First-principles data

Compound, System, Functional, Remark, Molecular adsorption energy (negative if bound) [eV]
clean W(110), "MoCl5 adsorbed on a full inhibitor layer of butanethiol (bound by BuSH → C4H9* + S* + ½ H2; 2.7 per nm²), less one molecule per cell,, lateral cell area: 1.48 nm²", optB88-vdW//r²SCAN+rVV10, not checked against measurements, -5.14
non-crystalline HfO2 with 6.7 surface OH groups per square nanometer, "methoxytrimethylsilane adsorbed, lateral cell area: 1.19 nm²", rev-vdW-DF2//r²SCAN+rVV10, not checked against measurements; one patch of a glass that a learned potential made, -1.05
amorphous Si3N4 with surface densities of 4.3 NH2 and 4.3 NH per nm², "(cyclopentadienyl)tris(dimethylamido)hafnium adsorbed on a full inhibitor layer of methanesulfonic acid (bound by MeSO3H + NH2* → CH3SO3* + NH3; 3.4 per nm²), less one molecule per cell,, lateral cell area: 1.16 nm²", r²SCAN+rVV10, not checked against measurements; one patch of a glass that a learned potential made; the slab has a lower form, -0.96
non-crystalline SiO2 with 4.1 surface OH groups per square nanometer, "tricarbonyl(trimethylenemethane)ruthenium adsorbed on a full inhibitor layer of butylphosphonic acid (bound by BuPO3H2 + OH* → PC4H10O3* + H2O; 3.4 per nm²), less one molecule per cell,, lateral cell area: 1.45 nm²", ωB97M-V//r²SCAN+rVV10, not checked against measurements; one patch of a glass that a learned potential made; the slab has a lower form, -0.81
non-crystalline Al2O3 with 7.2 surface OH groups per square nanometer, "tetrakis(dimethylamido)molybdenum adsorbed on a full inhibitor layer of aniline (bound by aniline + OH* → C6H6N* + H2O; 4.5 per nm²), less one molecule per cell,, lateral cell area: 1.11 nm²", rev-vdW-DF2//r²SCAN+rVV10, not checked against measurements; one patch of a glass that a learned potential made; the slab has a lower form, -0.61
clean Mo(110), "H2 adsorbed, lateral cell area: 1.12 nm²", RPBE//r²SCAN+rVV10, not checked against measurements, -0.20
clean Ru(0001), "tricarbonyl(1,3-cyclohexadiene)ruthenium adsorbed on a full inhibitor layer of 3-hexyne (bound by hexyne → C6H9* + ½ H2; 3.2 per nm²), less one molecule per cell,, lateral cell area: 1.57 nm²", r²SCAN+rVV10, not checked against measurements; it binds more strongly between the inhibitors, -0.60
Cu2O(100) with 5.6 bridging OH/nm² (model of native copper oxide), "MoCl5 adsorbed on a full inhibitor layer of butylphosphonic acid (bound by BuPO3H2 + OH* → PC4H10O3* + H2O; 5.6 per nm²), less one molecule per cell,, lateral cell area: 1.43 nm²", HSE06-D3(BJ)//r²SCAN+rVV10, "not checked against measurements; its electronic state is in doubt; the adsorbed precursor is ionized, so this holds only at about one per cell; the reference layer relaxed to a lower form", -0.95
clean Cu(111), "bis(ethylcyclopentadienyl)ruthenium adsorbed on a full inhibitor layer of pyridine (bound by pyridine → C5H4N* + ½ H2; 4.7 per nm²), less one molecule per cell,, lateral cell area: 1.48 nm²", rev-vdW-DF2//r²SCAN+rVV10, not checked against measurements, -0.79
"native oxide of tungsten, modeled as amorphous WO3 with 4.1 OH per nm²", "methoxo(methyl)bis(methylcyclopentadienyl)hafnium adsorbed, lateral cell area: 1.46 nm²", optB88-vdW//r²SCAN+rVV10, not checked against measurements; one patch of a glass that a learned potential made, -1.54
bare TiN(100), "MoCl5 adsorbed on a full inhibitor layer of CF3COOH (bound by CF3COOH → C2O2F3* + ½ H2; 5.6 per nm²), 1.78 nm² cell", r²SCAN+rVV10, not checked against measurements, -0.37